DFT results

PBEsol run on SnGe3O8 (P2) finished: distance from oxygen to the closest atom in its first coordination shell = 1.859 Å, maximum distance from O to its first-shell neighbors = 2.100 Å
PBE run on PbAs2Sb2O9 (I4/mmm) (remark: doubtful) finished: distance from oxygen to the closest atom in its first coordination shell = 1.733 Å
PBE run on Sn3HfO8 (Pm) finished: distance from oxygen to the closest atom in its first coordination shell = 1.928 Å, maximum distance from O to its first-shell neighbors = 2.157 Å
PBE run on ZrHfO4 (Pc) finished: distance from oxygen to the closest atom in its first coordination shell = 2.050 Å, maximum distance from O to its first-shell neighbors = 2.286 Å
PBEsol run on SnSiO4 (P2) finished: distance from oxygen to the closest atom in its first coordination shell = 1.611 Å, maximum distance from O to its first-shell neighbors = 1.940 Å
PBEsol run on ZnMg5O6 (C2/m) finished: distance from oxygen to the closest atom in its first coordination shell = 2.091 Å, maximum distance from O to its first-shell neighbors = 2.133 Å
PBEsol run on Zn4S3O (Cm) finished: distance from oxygen to the closest atom in its first coordination shell = 2.008 Å, maximum distance from O to its first-shell neighbors = 2.114 Å
PBE run on Al3InO6 (Cm) finished: distance from oxygen to the closest atom in its first coordination shell = 1.757 Å, maximum distance from O to its first-shell neighbors = 2.203 Å
PBE run on tetragonal TiBaO3, -4.5% [001] uniaxial strain, lateral dimensions fixed (remark: doubtful) finished: distance from oxygen to the closest atom in its first coordination shell = 1.854 Å
PBE run on GeSi2O6 (C2) finished: distance from oxygen to the closest atom in its first coordination shell = 1.638 Å
PBEsol run on TiO2 (Pnma), +4.5% equibiaxial strain in (010), other strain components zero (remark: doubtful: the cells may differ in a second way, such as a distortion that only some of them made, so their differences needn't come from the stated change) finished: distance from oxygen to the closest atom in its first coordination shell = 1.856 Å, maximum distance from O to its first-shell neighbors = 2.078 Å
PBE run on ReWO6 (P4/mmm), biaxial ε_∥ = -1.2%, (001) plane (remark: doubtful) finished: distance from oxygen to the closest atom in its first coordination shell = 1.876 Å
PBE+D3(BJ) run on LiO8 (C2/m), biaxial ε_∥ = +2%, (001) plane (remark: doubtful) finished: distance from oxygen to the closest atom in its first coordination shell = 1.245 Å
PBEsol run on BaSrMnWO6 (F-43m), at 16 GPa (remark: doubtful) finished: distance from oxygen to the closest atom in its first coordination shell = 1.897 Å
LDA run on LaYO3 (Cm) finished: distance from oxygen to the closest atom in its first coordination shell = 2.192 Å, maximum distance from O to its first-shell neighbors = 2.598 Å
r2SCAN run on VTaO5 (Pm), P = 1.5 GPa (remark: doubtful) finished: distance from oxygen to the closest atom in its first coordination shell = 1.661 Å, maximum distance from O to its first-shell neighbors = 2.152 Å
PBEsol run on ZrHf3O8 (P-42m), biaxial ε_∥ = +0.5%, (001) plane (remark: doubtful) finished: distance from oxygen to the closest atom in its first coordination shell = 2.052 Å
PBEsol run on SnGe2SiO8 (C2/m) finished: distance from oxygen to the closest atom in its first coordination shell = 1.776 Å, maximum distance from O to its first-shell neighbors = 2.037 Å
PBEsol run on theta-Al2O3 finished: distance from oxygen to the closest atom in its first coordination shell = 1.762 Å, maximum distance from O to its first-shell neighbors = 2.000 Å
PBEsol run on α-VNaO3 (C2/c) finished: distance from oxygen to the closest atom in its first coordination shell = 1.642 Å, maximum distance from O to its first-shell neighbors = 1.801 Å
PBE run on Zn2Mg5O7 (C2/m) finished: distance from oxygen to the closest atom in its first coordination shell = 2.111 Å, maximum distance from O to its first-shell neighbors = 2.164 Å
PBEsol run on HfZrSiO6 (P2) finished: distance from oxygen to the closest atom in its first coordination shell = 1.630 Å, maximum distance from O to its first-shell neighbors = 1.948 Å
PBEsol run on V2MnCoO7 (C2) finished: distance from oxygen to the closest atom in its first coordination shell = 1.679 Å, maximum distance from O to its first-shell neighbors = 2.241 Å
r2SCAN run on TiHfO4 (Cm) finished: distance from oxygen to the closest atom in its first coordination shell = 1.740 Å, maximum distance from O to its first-shell neighbors = 2.324 Å
PBE run on Zn3MgO4 (Cm) finished: distance from oxygen to the closest atom in its first coordination shell = 1.978 Å, maximum distance from O to its first-shell neighbors = 2.016 Å